Calculated properties

Q: What does transition-state theory on r2SCAN+rVV10 give for tetrakis(tert-butoxo)hafnium adsorbed on a full inhibitor layer of acetic acid (bound by AcOH → C2H3O2* + ½ H2; 7.6 per nm²), less one molecule per cell, on bare Ru(0001) (1.57 nm² cell, gas at 10 Pa) (remark: not checked against measurements; with estimated vibrations)?
A: The log10 of the equilibrium fractional coverage by the intact molecule, ignoring reactions (250 °C) is -10.6.

Q: What does transition-state theory on ωB97M-V//r2SCAN+rVV10 give for HfCl4 adsorbed on a full inhibitor layer of benzoic acid (bound by PhCOOH + NH2* → C7H5O2* + NH3; 4.3 per nm²), less one molecule per cell, on non-crystalline Si3N4 with 4.3 surface NH2 and 4.3 surface NH per square nanometer (1.16 nm² supercell, gas pressure 10 Pa) (remark: not checked against measurements; one patch of a glass that a learned potential made; the slab has a lower form; with estimated vibrations)?
A: The log10 of the equilibrium fractional coverage by the intact molecule, ignoring reactions (250 °C) is -6.4.

Q: What does HSE06 + Boltzmann transport with a constant mean free path give for Li2MgIn (Fm-3m) (r2SCAN structure) (remark: not checked against measurements)?
A: The transverse orbital magnetoresistance Δρ/ρ (averaged over three axes, with field times mean free path at 100 T nm) is 0.73 %, the transverse orbital magnetoresistance Δρ/ρ (averaged over three axes, with field times mean free path at 1000 T nm) is 28 %, the longitudinal orbital magnetoresistance Δρ/ρ (averaged over three axes, with field times mean free path at 100 T nm) is 0.38 % and the longitudinal orbital magnetoresistance Δρ/ρ (averaged over three axes, with field times mean free path at 1000 T nm) is 15 %.

Task: estimate the r2SCAN-D4/SMD//B3LYP-D4 result for the rupture of the Si–N linkage upon OH⁻ attack on Si(NHSiH3)F2–NHSiH3 (a molecular model of silicon nitride) in aqueous media (3 additional explicit H₂O, etchant at 1 mol L⁻¹, alternative pathway (associative) rather than the lowest found) (remark: this method missed its lab check; ωB97M-V's Si-N barriers are far below those from measured etch rates).
Answer: Gibbs energy barrier at 25 °C (largest rise from the reactants or any minimum reached first) 43.4 kJ/mol

Task: estimate the HSE06 + Boltzmann transport with a constant mean free path result for Sr10Al4Si6O (Immm) (r2SCAN structure, axes a < b < c) (remark: not checked against measurements).
Answer: transverse orbital magnetoresistance Δρ/ρ (averaged over three axes, with field times mean free path at 100 T nm) 1.5 %, transverse orbital magnetoresistance Δρ/ρ (averaged over three axes, with field times mean free path at 1000 T nm) 95 %, longitudinal orbital magnetoresistance Δρ/ρ (averaged over three axes, with field times mean free path at 100 T nm) 1.4 % and longitudinal orbital magnetoresistance Δρ/ρ (averaged over three axes, with field times mean free path at 1000 T nm) 65 %

Q: What does HSE06-D3(BJ)//r2SCAN+rVV10 give for the etch step (*O)2SiF2 + HF(g) → (*O)SiF3 + *OH (HF breaking the Si-O back bond; once the site has reacted with 1 HF) on α-cristobalite SiO2(101) with a surface F concentration of 4.9 × 10¹⁴ atoms/cm² (1.63 nm² surface cell)?
A: The calculated gap of the thin slab with its surface states (before the step) is 8.18 eV, the highest occupied level of the slab (before the step, relative to vacuum) is -10.19 eV, the lowest unoccupied level of the slab (before the step, relative to vacuum) is -2.01 eV, the calculated gap of the thin slab with its surface states (at the transition state) is 8.15 eV and the calculated gap of the thin slab with its surface states (with the products adsorbed) is 8.07 eV.

Q: What does r2SCAN with semicore states give for a Ga atom (bonded to 4 O at 1.80 to 1.89 Å) in amorphous InGaZnO4 (cooled at 3 K/ps) (defect-free, quenched sample 4) (remark: such values missed their lab check; a learned potential made the glass)?
A: The quadrupole coupling C_Q of ⁷¹Ga is -20.7 MHz.

Task: estimate the BEEF-vdW on rev-vdW-DF2 geometries result for an ordered monolayer of the phosphonic acid C11H26NO3P (R-PO(OH)2 → RPO3H* + ½ H2, R = 11-aminoundecyl) on bare Cu(111) (4.55 molecules per nm², 1 per cell) (remark: this kind of calculation missed its lab check; such changes were mostly too negative).
Answer: change in work function on coating -0.32 eV

Q: What does r2SCAN+rVV10 give for the reaction O-[C3H9Si]* + HfCl4 → O-HfCl3* + [C3H9Si]Cl at a full inhibitor layer of (dimethylamino)trimethylsilane (bound by SiMe3(NMe2) + H* → SiC3H9* + C2H7N; 3.9 per nm²) on amorphous Ta2O5 with 4.7 OH per 100 Å² of surface (1.27 nm² supercell) (remark: not checked against measurements; one patch of a glass that a learned potential made; the slab has a lower form)?
A: The reaction energy (from the separated reactants to the adsorbed products) is 0.70 eV and the reaction energy (from the separated reactants to the separated products) is 0.10 eV.

Q: What does RPBE on rescaled PBEsol geometries give for a suspended (110)-oriented film, 1.2 nm in thickness, of cubic CoAl (Pm-3m) (6 atomic layers thick, top surface covered by an ordered hydrogen overlayer at 8.9 atoms nm⁻²) (remark: not checked against measurements)?
A: The adsorption energy per H atom (against ½ H2, negative if bound, without zero-point energy) is -0.52 eV.

Task: estimate the one-shot HSE06 on r2SCAN+rVV10 orbitals and geometries result for an unsupported 8-cation-layer (101) slab cleaved from ferroelectric o-ZrO2 (Pca21) (bulk P ∥ c, 1×2 cell, 3 × [F⁻(ads) on the +P face, substitutional F_O on the −P face] per 74 Å² cell) (remark: this method missed its lab check; the k-mesh can miss a band edge).
Answer: ionisation energy (from the bulk band edge, polarization's positive face) 8.51 eV and ionisation energy (from the bulk band edge, polarization's negative face) 7.32 eV

Task: estimate the CCSD(T)//ωB97X-D3(BJ) result for the polar dissociation of an isolated SbFBr molecule to SbF⁺ and Br⁻ by electron impact (remark: not checked against measurements).
Answer: thermochemical threshold energy at 0 K 8.04 eV

Task: estimate the ωB97M-V//r2SCAN+rVV10 result for the etch step CF3I(g) → CF3 (on 1 Hf and 1 O) + I (on 2 Hf) (CF3I breaking its C-I bond) on bare monoclinic HfO2(-111) (1.31 nm² cell) (remark: not checked against measurements).
Answer: adsorption energy before reaction (negative if bound) -0.73 eV and reaction energy (from the separated reactants to the product) -3.20 eV

Task: estimate the DFT-LDA result for polar orthorhombic (Pca21) ZrO2 with Al on 6.25% of the cation sites and W on 3.12% of the cation sites (mechanically free, single Zr29Al2WO64 SQS, monodomain, long axis as 1, polarization as 3, sign of P taken from the fluorite reference) (remark: not checked against measurements; uncertain, as one strain is very soft).
Answer: piezoelectric constant d33 -3.7 pm/V, piezoelectric constant d31 -2.9 pm/V, piezoelectric constant d32 -2.9 pm/V, piezoelectric constant d15 -3.6 pm/V and piezoelectric constant d24 11.5 pm/V

Task: estimate the ωB97X-D3(BJ) (ωB97X-V for some structures) result for the gas-phase reaction MoO2Br2 + Si(NH2)4 → MoO(NHSi(NH2)3)(OH)Br2 (second reactant: a molecular model of an amino group; surface modeled: silicon nitride) (remark: the new group bends back onto the metal, which a surface may not allow).
Answer: reaction entropy at 298 K and 1 bar -173.1 J/(mol K) and zero-point contribution to the reaction enthalpy 3.4 kJ/mol

Task: estimate the r2SCAN meta-GGA result for cubic LiRhIn2 (Fm-3m) (remark: not checked against measurements).
Answer: share of the Fermi surface area (open sheets) 84 % and share of the Fermi surface area (closed hole pockets) 16 %

Task: estimate the HISS result for an O vacancy with added H near the interface of amorphous HfO2 on amorphous InGaZn4O7 (1.8 Å into the amorphous HfO2 from interface 1) (remark: one site in one model; the defect moves or rebonds away from this site; a lower structure may be missing; the passivant doesn't stay bonded at the defect; not checked against measurements).
Answer: binding energy (positive if bound) relative to a free H atom (Fermi level at the VBM of amorphous InGaZn4O7) 6.05 eV, binding energy (positive if bound) relative to a free H atom (Fermi level at mid-gap of amorphous InGaZn4O7) 4.35 eV and binding energy (positive if bound) relative to a free H atom (Fermi level at the CBM of amorphous InGaZn4O7) 2.65 eV

Q: What does PBEsol ΔSCF on r2SCAN+rVV10 geometries give for a Cl atom (bonded to P; one of 3 alike) of intact adsorbed PCl3 on bare Si(100) slab with p(2×2) dimer buckling (at a coverage of 0.85/nm²) (remark: its lab check passed, but had no case like this; at best metastable, as a reacted form is lower; less sure, as electrons probably drifted into a level that the hole pulls down)?
A: The core-level Cl 2p3/2 binding energy (from the vacuum level of the adsorbate-free surface, calibrated to one measured line) is 205.04 eV.

Q: What does r2SCAN meta-GGA give for C at the Σ9 (114)[1-10] symmetric tilt grain boundary in bcc W (most stable interstitial site, one solute atom per 0.85 nm²) (remark: this method missed its lab check)?
A: The segregation energy from an interstitial site in bulk W (negative if bound) is -3.21 eV.

Q: What does harmonic transition-state theory on optB88-vdW//rev-vdW-DF2 give for SiH2Br* → SiHBr* + H* on Mo(321) (remark: the same calculation in rev-vdW-DF2 missed its lab check on barriers; the saddle has no imaginary mode on a rigid slab)?
A: The log10 of the forward rate constant in s⁻¹ (200 °C) is 12.4, the log10 of the forward rate constant in s⁻¹ (300 °C) is 12.4, the log10 of the forward rate constant in s⁻¹ (400 °C) is 12.4 and the log10 of the backward rate constant in s⁻¹ (300 °C, per site at unit coverages) is 6.2.

Q: What does HSE06 hybrid DFT give for H interstitial near the Si(001) interface with Si4O5N2 (0.1 Å on the Si side of interface 1, coordinated by 1 N at charge +1 and by 1 Si at charge -1) (remark: one site in one model)?
A: The net spin moment (charge state -1) is 0.00 μB, the length of the H atom's shortest bond, to Si (charge state -1) is 1.543 Å and the intrinsic atomic orbital (IAO) charge of the H atom (charge state -1) is -0.21 e.

Task: estimate the HSE06 ΔSCF on r2SCAN+rVV10 geometries result for a surface N atom (bonded to 3 Al, and to Mo of the adsorbate; 0.1 Å above the adsorbate-free surface's top heavy atom) beside intact adsorbed MoO2Cl2 on bare AlN(10-10) (coverage 1.08 per nm²) (remark: its lab check passed, but had no case like this; partly dissociated, with a bond stretched by over 18%; at best metastable, as a reacted form is lower).
Answer: core-level N 1s binding energy (from the vacuum level of the adsorbate-free surface, calibrated to one measured line) 402.35 eV and core-level N 1s binding-energy shift (relative to the substrate's own line) 1.23 eV

Q: What does CCSD(T)//ωB97X-D3(BJ) give for the gas-phase ion-pair formation e⁻ + PCl2(SMe) → PCl(SMe)⁺ + Cl⁻ + e⁻ (remark: not checked against measurements)?
A: The thermochemical threshold energy at 0 K is 7.23 eV.

Q: What does HSE06 hybrid DFT give for a Mo-for-In substitution in c-In2O3 (Wyckoff position 24d, coordinated by 6 O at an average distance of 2.19 Å) (remark: a lower state may be missing)?
A: The zero phonon line (hole capture at charge +2) is 1.61 eV, the relaxation energy (hole capture at charge +2) is 0.94 eV, the mean phonon energy (hole capture at charge +2) is 72 meV, the lower bound on the Huang Rhys factor (hole capture at charge +2) is 13.0, the classical barrier to nonradiative capture (hole capture at charge +2) is 0.12 eV and the emission peak if radiative (hole capture at charge +2) is 0.67 eV.

Task: estimate the ωB97M-V/C-PCM//B3LYP-D4 result for the aqueous cleavage of the Si-O bond of Si(OH)3-OSiH3 (a cluster model of SiO2) by H2F3⁻ (3 further explicit waters, etchant at 1 mol/L, associative path) (remark: this method missed its lab check).
Answer: Gibbs energy of the reactant complex relative to the separated reactants (25 °C) 18.9 kJ/mol, Gibbs energy of the first transition state relative to the separated reactants (Si-F forms and H transfer, 25 °C) 48.2 kJ/mol, Gibbs energy of the first intermediate relative to the separated reactants (adduct, 25 °C) 30.3 kJ/mol, Gibbs energy of the second transition state relative to the separated reactants (H transfer, 25 °C) 37.8 kJ/mol, Gibbs energy of the second intermediate relative to the separated reactants (adduct, 25 °C) 32.7 kJ/mol and Gibbs energy of the third transition state relative to the separated reactants (H transfer, 25 °C) 44.3 kJ/mol

Q: What does rev-vdW-DF2 give for Al(C2H5)I* → Al(C2H5)* + I* on the Al-terminated θ-CuAl2(001) surface (remark: this method missed its lab check; the saddle has no imaginary mode on a rigid slab)?
A: The activation barrier from the adsorbed reactant is 0.28 eV.

Task: estimate the r2SCAN+rVV10 result for a parallel bilayer of MoS2 with its upper layer shifted 5/12 of the cell's long diagonal from AbA AbA stacking (under a vertical pressure of 1 GPa, sites lettered from the bottom, anions in capitals, AbA BcB is at 1/3) (remark: not checked against measurements).
Answer: energy (enthalpy) relative to AbA BcB stacking 11.40 meV per unit cell, interlayer spacing between the facing atomic planes 3.047 Å and electrostatic potential step (vacuum above minus below) -45.1 mV

Q: What does HSE06 on r2SCAN geometries give for an O atom (bonded to 1 In and 2 Zn; 3.36 Å from the defect) at an O vacancy holding one H (charge +1; as H on metal; the missing O was bonded to 1 In, 1 Ga and 1 Zn; nearest metals Ga at 1.8 Å, In at 2.0 Å, Zn at 2.8 Å, In at 3.4 Å and Zn at 3.7 Å) in amorphous 5:1:6 indium-gallium-zinc oxide (remark: such values missed their lab check; a learned potential made the glass)?
A: The quadrupole coupling C_Q of ¹⁷O is 4.95 MHz.

Q: What does CCSD(T)//ωB97X-D3(BJ) give for the gas-phase dissociative electron attachment e⁻ + GaCl3(OH2) → GaCl2(OH2) + Cl⁻ (remark: not checked against measurements)?
A: The thermochemical threshold energy at 0 K is 0.85 eV.

Q: What does r2SCAN-D4//ωB97X-D3(BJ) give for the polar dissociation of an isolated AsOBr2 molecule to AsBr2⁺ and O⁻ by electron impact (remark: not checked against measurements)?
A: The thermochemical threshold energy at 0 K is 10.47 eV.

Task: estimate the r2SCAN (VASP) result for cubic AgCd (Pm-3m) (remark: not checked against measurements; the lattice has imaginary phonons at 295 K in one or more functionals).
Answer: Fermi surface area summed over both spins 33.7 Å⁻², mean Fermi velocity 16.0 ×10⁵ m/s and density of states at the Fermi level 0.248 states/(eV atom)

Task: estimate the HSE06 (relaxed in HSE06) result for an O vacancy holding two H in amorphous Ga-Zn oxide (Ga:Zn = 1:2) (7 sampled sites that can trap electrons, Fermi level at the conduction band minimum) (remark: a learned potential made the glass; not checked against measurements).
Answer: share of sites whose stable charge is +2 57 % and share of sites whose stable charge is 0 43 %